First-principles data

Compound; Symmetry; System; Method; Remark; Result
BaPtZn4; Pmma; neutral Ba vacancy defect, 24-atom host supercell, chemical potentials taken from the elemental phases; LDA; doubtful: it includes the strain energy of another functional's geometry; defect formation enthalpy ΔH_f 4.07 eV
MoIr5; C2/m; -; r2SCAN; -; N(E) within ~0.2 eV of E_F 0.682 states/eV per atom
RbInP; C2/m; (010) surface plane, d_slab = 8.3 Å; HSE06; -; "mean nearest-neighbour distance 2.790 angstrom; z_max − z_min of the slab's atomic positions 7.253 angstrom; minimum distance between any two atoms 2.467 angstrom"
Hf3Rh2Al3; P-62m; -; optB88-vdW; -; N(E) within ~0.4 eV of E_F 0.514 states/eV per atom
Ga6PAs5; Pmm2; -; HSE06; -; "computed largest spacing between adjacent energy levels near the Fermi level 1.597 eV; computed HOMO-LUMO gap 1.597 eV"
YSc2In3N6; Pmm2; neutral Sc-on-In antisite (site 3 of 3), supercell of 24 atoms; HSE06; -; "computed largest spacing between adjacent energy levels near the Fermi level 2.231 eV; computed HOMO-LUMO gap 2.231 eV"
Cs4Na4Tl4Bi3Sb; R3m; -; PBEsol; -; CsNaTlBi–CsNaTlSb mixing energy (R3m endmembers as reference) 0.276 meV atom⁻¹
Sn2PbTeO4Br2; Amm2; -; MS2; doubtful: it includes the strain energy of another functional's geometry; Pb3TeO4Br2–Sn3TeO4Br2 mixing energy (Amm2 endmembers as reference) 3.792 meV atom⁻¹
Sc4SbS2; P2_1/m; -; PBEsol; -; N(E) within ~0.4 eV of E_F 0.586 states/eV per atom
Hf2AlSi2; Immm; (100) surface plane, d_slab = 7.7 Å; r2SCAN+rVV10+SOC; -; surface energy 2.08 J m-2
Co4Al3Ge; Pmmm; neutral Co vacancy defect (next to 6 Al, 6 Co and 2 Ge), 32-atom host supercell, chemical potentials taken from the elemental phases; LDA; doubtful: it includes the strain energy of another functional's geometry; defect formation enthalpy ΔH_f 0.75 eV
NiPSe3; C2/m; two-dimensional structure, 2 monolayers; r2SCAN+rVV10; not the ground state; IP 5.22 eV
Ag6TeO6; R-3; (11-20) surface plane, d_slab = 10.3 Å; PBEsol; -; electron affinity (EA) 4.86 eV
Pd5Ag4; I4/mmm; -; PET-MAD-S 1.6 (machine-learned potential); -; "polycrystalline shear modulus in the Voigt-Reuss-Hill approximation 41.51 GPa; VRH-averaged elastic modulus E 112.1 GPa; C11 194.4 GPa; C12 72.84 GPa; C13 108.6 GPa; C33 156.3 GPa"
Pd3In; Pm-3m; Ta incorporated on the In sublattice, 1 out of 8; PBEsol; -; "lattice constant a 3.961 angstrom; mean dopant-site bond length (CN = 12) 2.750 angstrom; change in cell volume per atom -0.656 %"
Ba2CuPoO6; Fm-3m; neutral Po vacancy, 40-atom cell, from the pure elements; PBEsol; doubtful; defect formation enthalpy ΔH_f 7.21 eV